First-principles data

Crystal & Space group & System & Theory & Remark & Result \\
\hline
amorphous indium gallium oxide with an atomic In:Ga ratio of 1:5 & - & Ga atom (bonded to 4 O; 3.69 Å from the defect) at an O vacancy (charge 0; the missing O was bonded to 3 Ga; nearest metals Ga at 1.5 Å, Ga at 1.6 Å, Ga at 2.3 Å, In at 3.5 Å and Ga at 3.7 Å) & HSE06 on r²SCAN geometries & such values missed their lab check; a learned potential made the glass & ⁷¹Ga NMR quadrupolar coupling parameter C_Q -16.9 MHz \\
CH$_3$ adsorbed on a (211) rhodium surface already carrying 1.7 ethylcyclopentadienyl ligands per square nanometer & - & supercell area of 1.78 nm² & r²SCAN+rVV10//rev-vdW-DF2 & the same calculation in rev-vdW-DF2 missed its lab check on clean surfaces; the slab's lower magnetic state isn't used; the clean surface's cell may differ in width & change in adsorbate binding energy from the clean surface (positive = weakened, negative = strengthened) 0.03 eV \\
Si–N bond cleavage by aqueous H$_2$F$_3$⁻ in the silicon nitride cluster model Si(NHSiH$_3$)F$_2$-NHSiH$_3$ & - & 1 M etchant, 3 more waters treated explicitly, associative channel & r²SCAN-D4/SMD//B3LYP-D4 & this method missed its lab check; the change with temperature is unreliable; rough, as its top isn't a saddle; ωB97M-V's Si-N barriers are far below those from measured etch rates & log10 of the pseudo-first-order Eyring rate constant per bond in s⁻¹ at 80 °C and 1 mol/L etchant 5.5 \\
adsorbed Au monomer at a type-B step (triangular microfacet) on Os(0001) & - & - & r²SCAN+rVV10 & this method missed its lab check on metal adatoms & E$_{ads}$(step foot) relative to the gas-phase atom (negative = exothermic) -4.224 eV \\
amorphous In-Zn oxide (In:Zn = 1:2) & - & O atom (bonded to 1 In and 3 Zn; to 4 Zn without the defect; 3.24 Å from the defect) at interstitial H (charge -1; as a hydroxyl; nearest metals Zn at 2.4 Å, Zn at 2.4 Å, In at 2.6 Å, In at 2.7 Å and Zn at 2.7 Å) & HSE06 on r²SCAN geometries & such values missed their lab check; a learned potential made the glass; it may ionize in a larger cell; metals trap two of the electrons, and in HSE06 such forms are almost never as stable as charge +1; includes a lasting rearrangement of the glass & C_Q(¹⁷O) -3.22 MHz \\
amorphous indium gallium oxide with an atomic In:Ga ratio of 3:1 & - & In atom (bonded to 5 O; to 6 O without the defect; 3.85 Å from the defect) at an O vacancy (charge +2; the missing O was bonded to 3 In; nearest metals In at 2.2 Å, In at 2.3 Å, In at 2.4 Å, Ga at 3.6 Å and Ga at 3.8 Å) & HSE06 on r²SCAN geometries & such values missed their lab check, which had only other elements; a learned potential made the glass; includes a lasting rearrangement of the glass & nuclear quadrupole interaction constant C_Q(¹¹⁵In) -394 MHz \\
non-crystalline InGaZnO$_4$ & - & reaction Ga-O + NH3 → Ga-NH2 + H-O of one molecule with one Ga-O bond, at one typical 1.84 Å bond of the attacked GaO4 unit, leaving O shared by 2 Ga and 1 Zn, its other bonds at 111° and 113° to this one & transition-state theory on r²SCAN+rVV10 & not checked against measurements; a learned potential made the glass; other bonds change too; may be several orders of magnitude too high; the search is unsure in glasses with a metal; the attacked bond doesn't fully break; no tunnelling or back reaction & log₁₀ of the pseudo-first-order rate constant per bond in s⁻¹, in equilibrium with gas at 1 bar and 25 °C -39.1 \\
amorphous oxide with a metal composition of In:Ga:Zn = 2:1:3 & - & In atom (bonded to 6 O at 2.06 to 2.63 Å), non-defective cell, melt-quench realization 3 & LAK on r²SCAN geometries & such values missed their lab check, which had only other elements; a learned potential made the glass; the sign means little, as η is near 1 & nuclear quadrupole interaction constant C_Q(¹¹⁵In) 321 MHz \\
the reactant complex of the gas-phase ligand exchange SiHCl(CH3)2 + AlH3 → SiH2ClCH3 + AlH2(CH3) & - & singlet & r²SCAN-D4//ωB97X-D3(BJ) & not checked against measurements & relative enthalpy at 298 K (vs. separated reactants) -45.9 kJ mol⁻¹ \\
formation of SiH₂ISiF₂I from SiH₂I₂ and SiF₂ via gas-phase insertion & - & - & transition-state theory with Eckart tunneling on ωB97M-V//ωB97X-D3(BJ) & this method missed its lab check on rates; may be far slower at low pressure & log10 P$_{rxn}$ (per collision, T = 100 °C, high-pressure limit) -14.2; log10 P$_{rxn}$ (per collision, T = 200 °C, high-pressure limit) -12.3; log10 P$_{rxn}$ (per collision, T = 300 °C, high-pressure limit) -11.1; log10 P$_{rxn}$ (per collision, T = 400 °C, high-pressure limit) -10.2 \\
As dangling bond (backed by one Al, one Ga and one In) with added NH2 near the interface of Al2O3 on As-terminated In0.5Ga0.5As(001) & - & bottom As-terminated (001) In$_{0.5}$Ga$_{0.5}$As/Al$_2$O$_3$ interface #2, site 0.8 Å into In$_{0.5}$Ga$_{0.5}$As & HISS & one site in one model; shallow levels aren't counted; a lower structure may be missing; the passivant also bonds to other atoms & charge state stable throughout the band gap of In$_{0.5}$Ga$_{0.5}$As 0.00 e \\
theta-aluminum(III) oxide & - & nearest-neighbor Mg$_{Al}$–N$_{O}$ pair, ground-state configuration in each charge state & r²SCAN & not checked against measurements & relaxation volume (charge state +1, electron reservoir at the VBM) 8.3 Å3; relaxation volume ΔV$_{rel}$ of the +1 charge state, Fermi energy at the conduction band edge 15.4 Å3 \\
amorphous oxide with a metal composition of In:Ga:Zn = 3:1:2 & - & O atom (bonded to 4 In; 3.52 Å from the defect) at interstitial H (charge +1; as a hydroxyl; nearest metals Zn at 2.4 Å, In at 2.5 Å, Zn at 2.7 Å, In at 2.8 Å and Ga at 2.8 Å) & r²SCAN & not checked against measurements; a learned potential made the glass; without the cell's charged background, about 0.2 eV higher per unit of positive charge; with the core hole its sign may differ & initial-state O 1s core-level binding energy shift relative to the O average in the defect-free film 0.02 eV; initial-state O 1s core-level shift (CLS) from the same atom's binding energy in the pristine structure 0.05 eV \\
fully strained Al$_{0.25}$Ga$_{0.75}$As on (001) GaAs & - & Ga atom (bonded to 3 As at 2.46 to 2.51 Å and 1 Ga at 2.49 Å; bonded to the added Ga; 6.5 Å into the Al0.25Ga0.75As from the interface) at Ga on As's site (charge -1; spin moment 1 μB; 4.9 Å into the Al0.25Ga0.75As from the interface) in a stack & HSE & one small model of the interface; the alloy is an ordered stand-in; not converged with the cell's size & IAO partial charge on Ga in the ground state 0.07 e \\
titanium disilicide & Fddd & freestanding 0.62-nm-thick (010)-oriented thin film, a < b < c setting, 9 layers of atoms, top and bottom cleaved 0.72 Å beyond the next Ti layer to expose Si, top covered with an ordered array of 4.9 F adatoms per nm² & RPBE on rescaled r²SCAN geometries & not checked against measurements & energy of adsorption per fluorine atom from 1/2 F$_2$, negative when bound, neglecting zero-point vibrations -4.08 eV \\
TaN & P-6m2 & cleavage through a sheet of P on N sites in the (10-10) plane, WC-type structure, 2.95 P per nm² or 1 per 4 primitive cells of the plane, neutral cell, cut between atomic planes 1.70 Å apart, with N outermost on one side and Ta on the other & r²SCAN & r2SCAN probably overstates the clean faces' magnetism; the guest affects this cut only indirectly & rigid decohesion energy at an opening of 0.25 Å 0.702 J m⁻²; rigid decohesion energy at an opening of 0.45 Å 1.809 J m⁻²; rigid decohesion energy at an opening of 0.51 Å 2.166 J m⁻²; rigid decohesion energy at an opening of 0.65 Å 2.989 J m⁻²; rigid decohesion energy at an opening of 0.9 Å 4.274 J m⁻²; rigid decohesion energy at an opening of 1.4 Å 5.730 J m⁻² \\